Computed values

HSE06-D3(BJ)//r²SCAN+rVV10 gives the reaction As (adatom) + Si (top layer) → As (top layer) + Si (adatom) (incorporation of an adatom) on clean Si(001)-(2×1) under +3.0% biaxial strain (cell cross-section 2.51 nm² parallel to the surface) (remark: not checked against measurements; a bare dimer is flat rather than buckled in some state; on this stretched face a flat dimer may be lower) an E_inc (negative = favorable) of -0.30 eV.
r²SCAN+rVV10 predicts that the reaction Be (adatom) + Al (top layer) → Be (top layer) + Al (adatom) (incorporation of an adatom) on unpassivated clean AlN(10-10) surface (cell cross-section 1.23 nm² parallel to the surface) (remark: not checked against measurements) has an E_inc (negative = favorable) of -0.52 eV.
rev-vdW-DF2//r²SCAN+rVV10 gives the reaction Ga (adatom) + Al (top layer) → Ga (top layer) + Al (adatom) (incorporation of an adatom) on unpassivated clean AlAs(110) surface (cell cross-section 1.36 nm² parallel to the surface) (remark: not checked against measurements; includes a rearrangement of the surface) an E_inc (negative = favorable) of 0.72 eV.
RPBE//r²SCAN+rVV10 gives the reaction Sb (adatom) + Si (top layer) → Sb (top layer) + Si (adatom) (incorporation of an adatom) on clean Si(001)-2×1, strained by −3.0% in its plane (calculated in a cell of 2.22 square nanometers) (remark: not checked against measurements) an incorporation energy (negative if favourable) of -0.25 eV.